Crystal & Symmetry & Case & Method & Remark & Result \\
\hline
Co(CH2CHCH2)(CO)3* → Co(CO)3* + CH2CHCH2* step on a mixed Co/Si-terminated CoSi(100) slab carrying 15.4 co-adsorbed H per nm² & - & supercell area of 1.56 nm² & optB88-vdW//rev-vdW-DF2 & the same calculation in rev-vdW-DF2 missed its lab check on clean surfaces' barriers; DFT didn't follow the whole path & apparent activation barrier, referenced to the gas-phase reactant -0.05 eV; ΔEa,app (covered − clean), with gas-phase reference states 0.78 eV \\
molybdenum nitride MoN & Pnma & interstitial oxygen diffusion, O substitutional on a N site by kick-out in the ground state, highest saddle of [010] migration, O coordinated by 2 Mo + 2 N & DFT (r2SCAN) & - & lower vibrational energy ħω of O perpendicular to the migration path (host atoms fixed) 51 meV; higher O vibrational frequency ħω normal to the jump path in a rigid host lattice 104 meV \\
4H-SiC & - & Be_{Si}-Ga_{Si}, lowest-energy configuration for each charge state & HSEsol & the pair may not be bound; not checked against measurements & relaxation volume of the defect with charge -2, electron chemical potential at the VBM 3.8 Å3; charge-state -2 relaxation volume, Fermi level pinned to the conduction band edge 3.1 Å3; dE_f/dε_∥ ((001) biaxial strain, tension positive, charge state -2, EF = E_VBM) -3 meV/%; dE_f/dε for uniaxial stress ∥ [100] (ε > 0 in tension, q = -2, EF = E_VBM, min. over orientations) -34 meV/%; max. dE_f/dε over orientations (uniaxial stress ∥ [100], tensile ε > 0, q = -2, EF = E_VBM) 47 meV/% \\
brookite TiO2 with 1 Pb for Ti and 1 O vacancy in 8 formula units & - & lowest arrangement found, stress-free, space group P1 & r2SCAN+rVV10 & not checked against measurements; the brookite cell's phonons weren't tested & ECoN(Pb) 3.7 \\
O vacancy capturing one H in amorphous In-Si-O (In:Si = 5:1) & - & site mean & DD-PBE0 & a learned potential made the glass; not checked against measurements; leaves out levels buried in the valence band, so may be too shallow; some of its traps are shallow in r2SCAN, and may ionise in a larger cell & ε_def − E_CBM (occupied Kohn-Sham level), q = -1 -1.45 eV \\
the reaction Ru(chd)(CO)3* → Ru(cyclo[CH2CHCHCHCHCH])(CO)3* + H* on Ru(10-15) precovered with 5.9 O per nm² & - & 1.69 nm² cell, chd: 1,3-cyclohexadiene & r2SCAN+rVV10//rev-vdW-DF2 & the same calculation in rev-vdW-DF2 missed its lab check on clean surfaces' barriers; the layer rearranges into a higher form than its reference, and a lower one may exist; the search may have missed a lower arrangement of the layer & apparent activation barrier, referenced to the gas-phase reactant -1.69 eV \\
aqueous [Ga(C2H3N3)2(OH)(H2O)3]²⁺ & - & octahedral, singlet, ligand bound by 2 ring N, protonated at ring N ×2; ligand, in any protonation state: 1,2,4-triazole & B3LYP-D4/C-PCM with 12 explicit outer waters & - & average Ga–N(ring) bond length 2.056 Å; average Ga–OH bond length 1.895 Å; mean bond length ⟨Ga–Ow⟩ 2.060 Å; number of H-bonds donated by the solute to the outer waters 7; total number of HBs accepted from the outer solvating waters 3 \\
gaseous Cr(CO)3(SMe2) & - & name: tricarbonyl(dimethyl sulfide)chromium & ωB97M-V//ωB97X-D3(BJ) & not checked against measurements & adiabatic electron affinity 0.84 eV \\
OH-terminated α-cristobalite SiO2(101) bearing 4.9 single Si–OH groups per square nanometer & - & C atom (in a molecule with no bond to the surface; bonded to 2 H, N and C; one of 2 alike) of intact adsorbed SiMe3(NEt2), coverage 0.61 × 10¹⁴ cm⁻² & HSE06 ΔSCF on r2SCAN+rVV10 geometries & not checked against measurements & core-level C 1s binding-energy shift (relative to C bonded to 2 H, N and C in gaseous SiMe3(NEt2)) -0.04 eV \\
H_i in the interfacial region of HfO2 on Si(001) & - & 0.1 Å into the amorphous HfO2 from interface 2, the lower (001) face of Si against HfO2, bonded to 2 Si at charge +1, bonded to 1 Si at charge -1, Fermi level at the VBM of Si, against H2 molecules & HISS & one site in one model; not checked against measurements & defect formation energy in charge state +1 0.00 eV; defect formation energy in charge state -1 1.31 eV \\
amorphous In-Zn-O with In:Zn = 2:1 & - & Zn atom (bonded to 4 O; 3.75 Å from the defect) at an O vacancy (charge 0; the missing O was bonded to 3 In; nearest metals In at 1.3 Å, In at 1.7 Å, In at 3.4 Å, Zn at 3.5 Å and In at 3.5 Å) & LAK on r2SCAN geometries & such values missed their lab check; a learned potential made the glass; the structure isn't a minimum in HSE06; it may ionize in a larger cell; includes a lasting rearrangement of the glass & ⁶⁷Zn C_Q 22.7 MHz \\
bilayer of GaSe-type Ga2SSe (S-Ga-Ga-Se from the bottom) in AbbA AbbA stacking & - & bottom-up stacking notation, uppercase anions & optB86b-vdW & not checked against measurements & electrostatic potential jump from the vacuum below to the vacuum above 531.4 mV \\
amorphous In-Zn-O with In:Zn = 1:2 & - & O atom (bonded to 3 In and 1 Zn; 2.70 Å from the defect) at interstitial H (charge -1; as H on metal; nearest metals Zn at 1.8 Å, In at 2.0 Å, In at 2.1 Å, Zn at 2.9 Å and Zn at 2.9 Å) & DFT (r2SCAN) & not checked against measurements; a learned potential made the glass; usually not the lowest form at this charge; includes a lasting rearrangement of the glass; without the cell's charged background, about 0.2 eV higher per unit of positive charge; with the core hole its sign may differ & initial-state O 1s core-level shift (CLS) from the mean O binding energy in the defect-free film -0.32 eV; O 1s BE shift (initial state only, same atom, defective minus pristine) 0.09 eV \\
the reaction BH2* → BH* + H* on Rh(100) & - & - & rev-vdW-DF2 & - & TS B···H distance (bond cleavage) 1.83 Å; TS imaginary mode frequency with a frozen slab (absolute value) 436 cm⁻¹; Bader charge on the adsorbate in the transition state (net) 0.11 e; ZPE correction to Ea,fwd 0.00 eV \\
H atom transfer from adsorbed CH3CH(CH3)NCH to the Al-terminated NiAl(100) surface, leaving CH3C(CH3)NCH* & - & - & r2SCAN+rVV10//rev-vdW-DF2 & the same calculation in rev-vdW-DF2 missed its lab check & activation barrier relative to the adsorbed reactant 1.08 eV \\
decomposition of surface-bound WOI3 to surface-bound WI3 and oxygen adatom on W(110) & - & - & rev-vdW-DF2 & further bonds break past the saddle & TS W···O distance (bond cleavage) 2.47 Å; TS imaginary mode frequency with a frozen slab (absolute value) 25 cm⁻¹; Bader charge on the adsorbate in the transition state (net) -1.90 e; ZPE correction to Ea,fwd -0.02 eV \\
amorphous Ga-Zn-O with Ga:Zn = 1:1 & - & Ga atom (neighbours O at 1.82, 1.90, 1.98 and 2.25 Å; H at 1.67 Å; nearest metal Zn at 2.87 Å; 1.67 Å from the defect) at an O vacancy holding two H (charge 0; as two H on metals; the missing O was bonded to 2 Ga and 1 Zn; nearest metals Ga at 1.8 Å, Zn at 2.0 Å, Zn at 3.0 Å, Zn at 3.1 Å and Ga at 3.2 Å) & DFT (r2SCAN) & not checked against measurements; a learned potential made the glass; includes a lasting rearrangement of the glass; with the core hole its sign may differ & initial-state Ga 1s core-level shift (CLS) from the mean Ga binding energy in the defect-free film 0.64 eV; Ga 1s BE shift (initial state only, same atom, defective minus pristine) 0.42 eV \\
wurtzite Al0.67Sc0.33N(0001) capacitor with short-circuited Au(001) electrodes & - & film: 8 cation layers, single domain, alloy ordering: zigzag minority-cation chains, electrodes: FCC Au strained to film, interfaces: abrupt & LDA on r2SCAN+rVV10 geometries & the same calculation in HSE06 missed its lab check & Φn (P pointing away from the interface) 1.66 eV; electron Schottky barrier height with polarization pointing toward the interface 1.09 eV; depth of the valence-band maximum below the electrode Fermi level (P away from the interface) 0.89 eV; hole Schottky barrier height with polarization pointing toward the interface 1.47 eV \\
three-step thermal ALD of Mo on Mo(111) with the pulse sequence MoCp(C3H5)(CO)2–O2–H2 & - & doses: 10 Pa for 2 s then 100 Pa for 10 s then 100 Pa for 10 s, with 5 s purges & a mean-field microkinetic model on RPBE//rev-vdW-DF2 (worse than guessing on published processes) & this model missed its lab check; the precursor already loosens a ligand as it lands; the model has no sink for the precursor's carbon, so any that stays limits growth; saturation is unsure, as dense layers rebuild the surface; near this end, the outcome rests on a by-product's vapour pressure, which is very unsure & bottom of the ALD process temperature window, scan of 50–400 °C 300 °C \\
gaseous Hf(MeCp) & - & name: (methylcyclopentadienyl)hafnium & G0W0@ωB97X-D3(BJ)//ωB97X-D3(BJ) & not checked against measurements & ionisation energy of occupied level 13, counted from the highest, degenerate levels grouped 17.9 eV; ionisation energy of occupied level 14, counted from the highest, degenerate levels grouped 18.3 eV; ionisation energy of occupied level 15, counted from the highest, degenerate levels grouped 21.6 eV; ionisation energy of occupied level 16, counted from the highest, degenerate levels grouped 22.7 eV; ionisation energy of occupied level 17, counted from the highest, degenerate levels grouped 24.1 eV; ionisation energy of occupied level 18, counted from the highest, degenerate levels grouped 27.2 eV \\
Al7BN8 & Cm & Ir_{B}, atomically ordered alloy & DFT (r2SCAN) & - & Q_Bader(Ir), q = +2 1.34 e; Q_Bader(Ir), q = +1 1.11 e; Q_Bader(Ir), q = 0 0.84 e; Q_Bader(Ir), q = -3 -0.55 e; Q_Bader(Ir), q = -4 -1.24 e \\
ZrSiO4 & I41/amd & Al on Si's site next to F on O's site, charge -1, spin 1/2, about Cs symmetry, nucleus: Al with 3 O at 1.70 to 1.71 Å and 1 F at 1.74 Å, part of the defect, 3.86 Å from the atom with the most spin & hybrid DFT (HSE06) & the isotropic part lacks core polarization & a_iso(²⁷Al) -0.04 MHz; ²⁷Al anisotropic hyperfine constant b (A∥ = a + 2b) 0.27 MHz \\
HfO2/SiO2 on Si0.75Ge0.25(001) strained to Si & - & Si vacancy with added 3 H (charge +1; 2.9 Å into the Si0.75Ge0.25 from the Si0.75Ge0.25/SiO2 interface at the channel's upper face; nearest its centre are H at 1.0 Å, H at 1.2 Å and H at 1.2 Å) in a stack & PBEsol on HSE06 geometries & atoms' shifts narrowly missed their lab check; one small model of the interface; the alloy is an ordered stand-in & defect-induced initial-state Si 2p core-level shift for one atom 3.9 Å from the defect center 0.34 eV; defect-induced initial-state Ge 2p core-level shift for one atom 3.9 Å from the defect center 0.09 eV; initial-state ΔBE(Si 2p) due to the defect (avg. of 2 atoms, 4.0 Å from defect center) 0.06 eV; defect-induced initial-state Ge 2p core-level shift for one atom 4.1 Å from the defect center 0.27 eV; defect-induced ΔEB(Si 2p) (initial state, averaged over 2 atoms 4.1 Å from the defect center, lower of 2 distinct values there) 0.07 eV; defect-induced initial-state Si 2p binding-energy shift for one atom 4.1 Å from the defect center (higher-valued of 2 site types at that distance) 0.24 eV \\
a bilayer of ZrSSe (Se-Zr-S from the bottom) on ZrS2 midway between AbC AcB and AbC BaC stacking & - & sites lettered from the bottom, anions in capitals, strained to a common lattice & optB86b-vdW & not checked against measurements & electrostatic potential jump from the vacuum below to the vacuum above 28.0 mV \\